Computed values

Crystal	Space group	Functional	Formation energy [eV/atom]
Al3Cu2Mg2	C2/m, monoclinic	DFT (r2SCAN)	-0.17